First-principles data

vdW-DF-cx run on SbSe2 (C2/m, No. 12) finished: cell volume per atom = 26.2 Å3/atom
r²SCAN run on MgGa2SnN4 (I-42m, No. 121) finished: cell volume per atom = 12.6 Å3/atom